Simulation summary

free-standing (211) slab of antipolar orthorhombic (Pbca) Hf0.5Zr0.5O2 with 5 cation layers, indexing cell: 10.0 × 5.2 × 5.1 Å, cation order: alternating Hf/Zr planes, biaxial strain: +3%, adsorbates: none | r²SCAN+rVV10 (remark: not checked against measurements; it may have no barrier to the lower form; only metastable) | layer-averaged cation Bader charge (cation layer 1, numbered from the side with the higher vacuum level): 2.62 e | layer-averaged cation Bader charge (cation layer 2, numbered from the side with the higher vacuum level): 2.66 e | layer-averaged cation Bader charge (cation layer 3, numbered from the side with the higher vacuum level): 2.67 e | layer-averaged cation Bader charge (cation layer 4, numbered from the side with the higher vacuum level): 2.67 e | layer-averaged cation Bader charge (cation layer 5, numbered from the side with the higher vacuum level): 2.62 e